First-principles data

According to PET-OMAD-S (machine-learned potential), an ultrathin sheet of ZrSnS2Se2 has an ω_max(Γ) of the simulation cell of 315.3 cm-1.

According to DFT (PBEsol), cubic TiBaO3 [Pm-3m] has an ω_max(Γ) of the simulation cell of 748.6 cm-1.